We ran the Bethe-Salpeter equation (on r2SCAN's bands, from HSE06's gap) on MgTe6O13 in R-3, No. 148 (gap: HSE06) and found that its first optically allowed excitonic transition energy (using the HSE06 bandgap) is 3.89 eV.

We ran the Bethe-Salpeter equation (on r2SCAN's bands, from HSE06's gap) on Rb3Mg3CH3Br8 in Ama2, No. 40 (gap: HSE06) and found that its first optically allowed excitonic transition energy (using the HSE06 bandgap) is 4.38 eV.

We ran the Bethe-Salpeter equation (on r2SCAN's bands, from HSE06's gap) on Cs2InGaF6 in Fm-3m, No. 225 (gap: HSE06) and found that its first optically allowed excitonic transition energy (using the HSE06 bandgap) is 4.08 eV.